Calculated properties

C10H14AgNO6S (space group P21, #4) / r²SCAN+rVV10 / effective mass of holes in the [101] direction 0.72 m_0 / m_h* (∥ b) 5.6 m_0
SnC2O4 (space group C2/c) / r²SCAN+rVV10 / hole effective mass at 25 degrees from the crystallographic c direction 0.73 m_0 / m_h at 25° to the (100) plane normal 9.0 m_0 / m_h* (∥ b) 13 m_0
Cs2UI4Cl2 (space group C2/m, #12) / r²SCAN+U / m_h* (∥ b) 1.3 m_0 / m_h* at 3° from [101] 2.1 m_0 / hole effective mass at 23 degrees from the crystallographic c direction 3.9 m_0
Ba2Tb2Cu2Ti2O11 (space group P4/mmm, #123) / DFT (r2SCAN) / effective mass of holes in the a–b plane 0.39 m_0
La3AlVS7 (space group P63, #173) / DFT (r2SCAN) / effective mass of holes in the a–b plane 17 m_0 / hole effective mass along the c axis 1.1 m_0
HoYCu2O4 (space group P-3m1) / DFT (r2SCAN) / effective mass of holes in the a–b plane 2.6 m_0 / hole effective mass along the c axis 12 m_0
KNa2FeH6 (space group P-1, #2) / DFT (r2SCAN) / hole effective mass m_h* at 2° from [010] 20 m_0
InAsO3 (space group Pnma) / DFT (r2SCAN) / hole mass along the a-axis 1.8 m_0 / hole effective mass along the c axis 3.2 m_0 / m_h* (∥ b) 4.2 m_0
K2MoCl6 (space group C2/m, #12) / r²SCAN+U+rVV10 / m_h* at 22° from [101] 2.4 m_0 / m_h* (∥ b) 5.3 m_0 / m_h* at 11° from [10−1] 5.9 m_0
Rb2CdZn2S4 (space group C2/m, #12) / r²SCAN+rVV10 / m_h* (∥ b) 0.36 m_0 / valence-band hole effective mass at an angle of 9° to the reciprocal axis c* 14 m_0 / effective mass of holes at 9° to the a-axis 32 m_0
Gd3(BO3)S3 (space group P-1) / DFT (r2SCAN) / m_h* at 12° from [101] 0.67 m_0 / effective mass of holes at 30° to the a-axis 1.3 m_0 / hole effective mass m_h* at 2° from [010] 2.8 m_0
Rb2CdCrCl6 (space group I4/mmm, #139) / r²SCAN+U+rVV10 / effective mass of holes in the a–b plane 1.6 m_0 / hole effective mass along the c axis 0.82 m_0
Rb2OsBr2Cl4 (space group Fmmm, #69) / r²SCAN+rVV10 / hole effective mass along the c axis 1.4 m_0 / m_h* (∥ b) 1.6 m_0
LiCuF6 (space group C2/c, #15) / DFT (r2SCAN) / valence-band hole effective mass at an angle of 5° to the reciprocal axis c* 10 m_0 / m_h* (∥ b) 13 m_0 / effective mass of holes at 5° to the a-axis 32 m_0
K4(CO3)2·3H2O (space group C2/c) / r²SCAN+rVV10 / valence-band hole effective mass at an angle of 15° to the reciprocal axis c* 8.4 m_0 / m_h* (∥ b) 12 m_0 / effective mass of holes at 15° to the a-axis 24 m_0
Li2AgP2O7 (space group C2/c, #15) / DFT (r2SCAN) / m_h* (∥ b) 19 m_0 / effective mass of holes at 20° to the a-axis 19 m_0 / valence-band hole effective mass at an angle of 20° to the reciprocal axis c* 25 m_0